Computed values

When VTaO₄ (Cmmm) (FM) is calculated with TPSS, the near-Fermi-level density of states (DOS, window half-width ≈ 0.4 eV) is 0.427 states/eV per atom, the spin polarization P close to the Fermi level is 91.97 % and the largest atomic spin magnetic moment is 1.748 μ_B.
We ran PBE+D3(BJ) on Mo₂WNbSe₈ (Imm2) (ε_biax = +1.5% in the (010) plane) (remark: doubtful) and found that its near-Fermi-level density of states (DOS, window half-width ≈ 0.4 eV) is 0.255 states/eV per atom.
We ran revPBE on Ta₃S₄ (P6₃/m) (remark: doubtful) and found that its near-Fermi-level density of states (DOS, window half-width ≈ 0.4 eV) is 0.354 states/eV per atom.
When Hg3P2 (Ia-3) is calculated with DFT-r2SCAN, the near-Fermi-level density of states (DOS, window half-width ≈ 0.4 eV) is 0.105 states/eV per atom.
We ran DFT-PBE on TiNbCN (Cm) (-0.75% biaxial strain in the (001) plane) and found that its near-Fermi-level density of states (DOS, window half-width ≈ 0.4 eV) is 0.339 states/eV per atom.
When GeC (Pm) is calculated with optB88-vdW, the near-Fermi-level density of states (DOS, window half-width ≈ 0.4 eV) is 0.213 states/eV per atom.
We ran RPBE on ordered CuS₀.₈₇₅Se₀.₁₂₅ (P3m1) and found that its near-Fermi-level density of states (DOS, window half-width ≈ 0.4 eV) is 0.726 states/eV per atom.
We ran optB88-vdW on NiPS₄ (C2/m) and found that its near-Fermi-level density of states (DOS, window half-width ≈ 0.4 eV) is 0.471 states/eV per atom, its spin polarization P close to the Fermi level is 16.35 % and its largest atomic spin magnetic moment is 0.272 μ_B.
When TiTa₂C₃ (C2/m) (-3% [100] uniaxial strain) is calculated with DFT-PBE, the near-Fermi-level density of states (DOS, window half-width ≈ 0.4 eV) is 0.299 states/eV per atom, the energy difference ΔE with respect to the unstrained lattice is 19.07 meV/atom and the σ (uniaxial, tension positive) is -19.59 GPa.
When AlHf₃C₂ (P6₃/mmc) (using the Ti₃AlC₂ cell parameters) is calculated with DFT-r2SCAN, the near-Fermi-level density of states (DOS, window half-width ≈ 0.4 eV) is 0.236 states/eV per atom, the GH is 186.8 GPa, the Hill Young's modulus EH is 470.2 GPa, the second-order elastic constant C11 is 571.6 GPa, the second-order elastic constant C12 is 206.4 GPa and the second-order elastic constant C13 is 209.7 GPa.
We ran revTPSS on NiCoRu₂Si₈ (Cm) (-3% [001] uniaxial strain, lateral dimensions fixed) and found that its near-Fermi-level density of states (DOS, window half-width ≈ 0.4 eV) is 0.276 states/eV per atom.
We ran DFT (LDA) on W₃TaS₈ (Imm2) (remark: doubtful) and found that its near-Fermi-level density of states (DOS, window half-width ≈ 0.4 eV) is 0.216 states/eV per atom.
When cubic PdSe₂ (ε_biax = +1.5% in the (110) plane) is calculated with TPSS, the near-Fermi-level density of states (DOS, window half-width ≈ 0.4 eV) is 0.586 states/eV per atom.
We ran DFT-PBE on Ti₃W₄ZrSi₈ (Pm) and found that its near-Fermi-level density of states (DOS, window half-width ≈ 0.4 eV) is 0.621 states/eV per atom, its spin polarization P close to the Fermi level is -0.11 % and its largest atomic spin magnetic moment is 0.070 μ_B.
When Ni₇Hf₄Ge₆ (Im3̄m) ((001) biaxial strain, ε∥ = +4.5%, ε⊥ = 0) is calculated with DFT-r2SCAN, the near-Fermi-level density of states (DOS, window half-width ≈ 0.4 eV) is 0.736 states/eV per atom and the avg. in-plane stress (+ = tension) is 13.66 GPa.
We ran vdW-DF2 on MoSnInYS₈ (I4̄m2) (at 1.5 gigapascals) (remark: doubtful) and found that its near-Fermi-level density of states (DOS, window half-width ≈ 0.4 eV) is 0.301 states/eV per atom.
We ran MS2 on Ta₅Ge₃ (I4/mcm) (ε_biax = +1% in the (001) plane) and found that its near-Fermi-level density of states (DOS, window half-width ≈ 0.4 eV) is 0.382 states/eV per atom.
When Nb₂ZrHf₃N₆ (P3m1) is calculated with optB88-vdW, the near-Fermi-level density of states (DOS, window half-width ≈ 0.4 eV) is 0.375 states/eV per atom.
When AlGa₅N₃Sb₃ (Pm) ((010) biaxial strain, ε∥ = +2%, ε⊥ = 0) is calculated with DFT-PBE (remark: doubtful), the near-Fermi-level density of states (DOS, window half-width ≈ 0.4 eV) is 0.145 states/eV per atom.
We ran DFT-PBEsol on ordered Sn₀.₁₂₅Ge₀.₆₂₅Si₀.₂₅ (P3m1) (20% unlike-species pairs, P3m1 ordering) and found that its near-Fermi-level density of states (DOS, window half-width ≈ 0.4 eV) is 0.113 states/eV per atom.
We ran rev-vdW-DF2 on Ga3B3N5As (P3m1) (+1.5% biaxial strain in the (0001) plane) and found that its near-Fermi-level density of states (DOS, window half-width ≈ 0.4 eV) is 0.124 states/eV per atom, its energy difference ΔE with respect to the unstrained lattice is 5.695 meV/atom and its avg. in-plane stress (+ = tension) is 6.104 GPa.
When Mo₅B₂Si (T2) is calculated with DFT-r2SCAN, the near-Fermi-level density of states (DOS, window half-width ≈ 0.4 eV) is 0.590 states/eV per atom.
When GePb₂C₃ (C2/m) is calculated with SCAN, the near-Fermi-level density of states (DOS, window half-width ≈ 0.4 eV) is 0.330 states/eV per atom.
We ran r²SCAN+rVV10 on NaMo6Se8 (R-3) (at 4 GPa) and found that its near-Fermi-level density of states (DOS, window half-width ≈ 0.4 eV) is 0.498 states/eV per atom.
When W₃Ta₃C₄ (P3m1) is calculated with DFT-r2SCAN, the near-Fermi-level density of states (DOS, window half-width ≈ 0.4 eV) is 0.414 states/eV per atom.
When CaCo2Zn9 (P6/mmm) is calculated with DFT (LDA) (remark: doubtful: the average over energy may be far from the value at the Fermi level itself, and can even change the other way), the near-Fermi-level density of states (DOS, window half-width ≈ 0.4 eV) is 0.533 states/eV per atom.
We ran DFT-PBE on Co₂VTiSi₂ (P2₁/m) (ε_biax = -1% in the (001) plane) (remark: doubtful: the average over energy may be far from the value at the Fermi level itself, and can even change the other way) and found that its near-Fermi-level density of states (DOS, window half-width ≈ 0.4 eV) is 0.728 states/eV per atom.
We ran DFT-PBE on InHgO (Cmme) and found that its near-Fermi-level density of states (DOS, window half-width ≈ 0.4 eV) is 0.407 states/eV per atom.
We ran WC on WTa₃O₈ (Cmmm) and found that its near-Fermi-level density of states (DOS, window half-width ≈ 0.4 eV) is 0.421 states/eV per atom.
We ran r²SCAN+rVV10 on WTaSe₄ (C2/m) (+3% [001] uniaxial strain) (remark: doubtful) and found that its near-Fermi-level density of states (DOS, window half-width ≈ 0.4 eV) is 0.423 states/eV per atom.
When OsRh3B8 (Amm2) is calculated with DFT-PBE, the near-Fermi-level density of states (DOS, window half-width ≈ 0.4 eV) is 0.410 states/eV per atom.
We ran DFT-PBE on CuAl5 (R-3c) (on the lattice of MoAl5) and found that its near-Fermi-level density of states (DOS, window half-width ≈ 0.4 eV) is 0.415 states/eV per atom.